formula; case; theory; remark; Zr 3d5/2 core-level binding energy (CLBE, from the surface's pre-adsorption vacuum level, aligned to one measured peak) [eV]
clean monoclinic ZrO2(-111) slab; "surface Zr atom (bonded to 6 O, and to N of the adsorbate; 0.8 Å below the adsorbate-free surface's top heavy atom) beside reacted Ta(NtBu)(NEt2)3 (split into C12H29N3Ta (on O and Zr) and C4H10N (on Zr)), adsorbed at an areal density of 0.56/nm²"; HSE06 ΔSCF on r²SCAN+rVV10 geometries; "its lab check passed, but had no case like this; its calibration, in a metal, may not carry over; other products may be lower; less sure for a transition metal in a compound"; 186.95